DFT results

Within HSE06 hybrid DFT, Pt2La3CaSi2 (space group P-1) is found to have a DOS within ~0.4 eV of E_F of 0.526 states/eV per atom.